Calculated properties

crystal & space group & theory & calculated smallest direct gap [eV] \\
\hline
GaAlAs2 & Cm & GW (G0W0 from PBEsol) & 1.710 \\